Computed values

- Zn2SrO3 [Cmc21]: r²SCAN D_calc 5.21 g/cm3, decomposition energy (negative if stable) 23 meV per atom, energy of cohesion 4.28 eV atom⁻¹
- RbHf2SbS3 [Pm]: GGA-PBE formation energy per atom -1.26 eV atom⁻¹
- Al6YLi [Fm-3m]: r²SCAN magnetic moment per atom 0.00 μB/atom
- CaBa2Br6 [P-62m]: r²SCAN+rVV10 D_calc 4.77 g/cm3, decomposition energy (negative if stable) 18 meV per atom, energy of cohesion 4.18 eV atom⁻¹
- Ga4Ba [I4/mmm]: r²SCAN, for the best-conducting or the mean polarisation lowest plasmon energy (best-conducting or mean polarization) 12.13 eV
- PbRh2Sr [Fm-3m]: r²SCAN formation energy per atom -0.17 eV atom⁻¹
- AlNaSiO4 [Pna21]: r²SCAN+rVV10 magnetic moment per atom 0.00 μB/atom
- GaO [Pbca]: r²SCAN+rVV10 with independent particles and HSE06's gap, at long wavelengths independent-particle birefringence Δn in the long-wavelength limit 0.119, static refractive index in the independent-particle approximation 1.99